DFT results

[r2SCAN meta-GGA] m-ZrO2, interstitial Fe: Bader charge on Fe for defect charge state q = +4 = 1.77 e, Bader charge on Fe for defect charge state q = +3 = 1.51 e, Bader charge on Fe for defect charge state q = 0 = 0.68 e, Bader charge on Fe for defect charge state q = -1 = 0.35 e, Bader charge on Fe for defect charge state q = -2 = 0.05 e
[r2SCAN meta-GGA] α-quartz SiO2 [P3_221], interstitial Cu next to a C-for-Si substitution, charge +2, C1 symmetry, local vibrational mode: the 2nd highest of 2 (remark: its lab check passed, but had no case like this): harmonic isotopic shift Δν relative to ¹²C on ¹³C labeling of the defect's C atom = -36.9 cm-1